Computed values

Ba₂Ca₃Al₅Si₅ [P6̄m2, #187] / DFT-r2SCAN / product of resistivity and electron mean free path along the least favourable axis 66.8 ×10⁻¹⁶ Ω m²
Ca2Rh3CuAs4 [P-4m2] / DFT-r2SCAN / product of resistivity and electron mean free path along the least favourable axis 27.4 ×10⁻¹⁶ Ω m²
In₃Sb [P6₃/mmc, #194] / r2SCAN+rVV10 / product of resistivity and electron mean free path along the least favourable axis 23.2 ×10⁻¹⁶ Ω m²
Ca₆Pd₅Ag [Cmmm, #65] / DFT-r2SCAN / product of resistivity and electron mean free path along the least favourable axis 21.6 ×10⁻¹⁶ Ω m²
Mg₆AlBi [Amm2, #38] / DFT-r2SCAN / product of resistivity and electron mean free path along the least favourable axis 15.6 ×10⁻¹⁶ Ω m²
LaPtZn [P6̄m2, #187] / DFT-r2SCAN / product of resistivity and electron mean free path along the least favourable axis 14.9 ×10⁻¹⁶ Ω m²
Y₃Co [Pnma, #62] / DFT-r2SCAN / product of resistivity and electron mean free path along the least favourable axis 64.2 ×10⁻¹⁶ Ω m²
Y₂Mg₃In₃ [Pmmm, #47] / DFT-r2SCAN / product of resistivity and electron mean free path along the least favourable axis 18.8 ×10⁻¹⁶ Ω m²
Ca₃ZrPd₄ [P4/mmm, #123] / DFT-r2SCAN / product of resistivity and electron mean free path along the least favourable axis 34.0 ×10⁻¹⁶ Ω m²
TaVPd₄ [Pmmm, #47] / DFT-r2SCAN / product of resistivity and electron mean free path along the least favourable axis 27.4 ×10⁻¹⁶ Ω m²
Pd₂Pt₂Au₃ [C2/m, #12] / DFT-r2SCAN / product of resistivity and electron mean free path along the least favourable axis 11.8 ×10⁻¹⁶ Ω m²
LaVB₄ [P6/mmm, #191] / DFT-r2SCAN / product of resistivity and electron mean free path along the least favourable axis 38.1 ×10⁻¹⁶ Ω m²
Li₂Nb₂OsIrGa₂ [P4̄m2, #115] / DFT-r2SCAN / product of resistivity and electron mean free path along the least favourable axis 14.0 ×10⁻¹⁶ Ω m²
CaPd₃P₂ [C2/m, #12] / DFT-r2SCAN / product of resistivity and electron mean free path along the least favourable axis 39.7 ×10⁻¹⁶ Ω m²
RhAu₂Sn₄ [C2/m, #12] / DFT-r2SCAN / product of resistivity and electron mean free path along the least favourable axis 22.3 ×10⁻¹⁶ Ω m²
Y₃PdGa₃Ge₂ [P6̄2m, #189] / DFT-r2SCAN / product of resistivity and electron mean free path along the least favourable axis 23.1 ×10⁻¹⁶ Ω m²
CaY₂Pd₄Ga₂ [C2/m, #12] / DFT-r2SCAN / product of resistivity and electron mean free path along the least favourable axis 28.9 ×10⁻¹⁶ Ω m²
Pd₂PtTe₂ [Ibam, #72] / DFT-r2SCAN / product of resistivity and electron mean free path along the least favourable axis 18.7 ×10⁻¹⁶ Ω m²
La4FeCl5 [C2/m] / r2SCAN+rVV10 / product of resistivity and electron mean free path along the least favourable axis 303 ×10⁻¹⁶ Ω m² / charge-current spin polarization Pj 10 %
VCo3Zn2 [Cmmm] / DFT-r2SCAN / product of resistivity and electron mean free path along the least favourable axis 49.9 ×10⁻¹⁶ Ω m²
Hf₆GeAs₃P₂ [C2/m, #12] / DFT-r2SCAN / product of resistivity and electron mean free path along the least favourable axis 32.7 ×10⁻¹⁶ Ω m²
SrRh2Ge [Cmcm] / DFT-r2SCAN / product of resistivity and electron mean free path along the least favourable axis 94.8 ×10⁻¹⁶ Ω m²
La₅SnSb₄ [I4/m, #87] / r2SCAN+rVV10 / product of resistivity and electron mean free path along the least favourable axis 49.3 ×10⁻¹⁶ Ω m²
ordered ScSe₀.₅S₀.₅ [R3m, #160] / DFT-r2SCAN / product of resistivity and electron mean free path along the least favourable axis 191 ×10⁻¹⁶ Ω m²
Sr₃Cu₂Zn₉ [Immm, #71] / DFT-r2SCAN / product of resistivity and electron mean free path along the least favourable axis 21.5 ×10⁻¹⁶ Ω m²
Ca₃Pd₄Ge₂ [C2/m, #12] / DFT-r2SCAN / product of resistivity and electron mean free path along the least favourable axis 86.7 ×10⁻¹⁶ Ω m²
Y₃AgIn₃Ge₂ [P6̄2m, #189] / DFT-r2SCAN / product of resistivity and electron mean free path along the least favourable axis 26.2 ×10⁻¹⁶ Ω m²
La₃Ni₄Al₇ [C2/m, #12] / DFT-r2SCAN / product of resistivity and electron mean free path along the least favourable axis 40.3 ×10⁻¹⁶ Ω m²
YCr6P4 [P-6m2] / DFT-r2SCAN / product of resistivity and electron mean free path along the least favourable axis 58.4 ×10⁻¹⁶ Ω m²
Ba2Pd4In3Sn [P-4m2] / DFT-r2SCAN / product of resistivity and electron mean free path along the least favourable axis 37.3 ×10⁻¹⁶ Ω m²
La₆PdZn₂ [P6̄2m, #189] / DFT-r2SCAN / product of resistivity and electron mean free path along the least favourable axis 35.0 ×10⁻¹⁶ Ω m² / charge-current spin polarization Pj 9 %
Rh₃ZnIn₂ [P4/mmm, #123] / DFT-r2SCAN / product of resistivity and electron mean free path along the least favourable axis 24.1 ×10⁻¹⁶ Ω m²